DFT results

c-Si, nearest-neighbor Crᵢ–Al_{Si} pair, charge 0, spin 5/2, about C3v symmetry, nucleus: Si with 3 Si at 2.34 to 2.39 Å, 1 Al at 2.48 Å and 1 Cr at 2.73 Å, 2.73 Å from the atom with the most spin, mean of 3 alike by r²SCAN on HSE06 geometries -> spin density integrated over the atom's Voronoi cell 0.064 electrons